DFT results

- hydrogen-terminated silicon (110) surface with one H atom on each topmost Si, reaction Si-H* + MoCl5 → Si-Cl* + MoHCl4, 1.25 nm² supercell: r2SCAN+rVV10 length of the new Si-Cl bond in the product 2.09 Å
- 2×1 reconstruction of the Si0.5Ge0.5 (100) surface terminated with one hydrogen per dimerized atom, reaction Si-H* + MoO2Cl2 → Si-Cl* + MoHO2Cl, 1.22 nm² supercell: r2SCAN+rVV10 (remark: one random arrangement of the alloy) length of the new Si-Cl bond in the product 2.08 Å